| Crystal | Space group | Case | Method | Remark | Result |
|---|---|---|---|---|---|
| Ru₂CoNi₂Al₅(110) surface | P4mm | d_slab = 8.3 Å | rev-vdW-DF2 | - | density of states within about 0.2 eV of the Fermi energy 0.557 states/eV per atom |
| TiTa2Ge6 | C222 | (001) surface, 20.2 Å film | HSE06 | doubtful: it includes the strain energy of another functional's geometry | surface energy σ 2.2 J/m2 |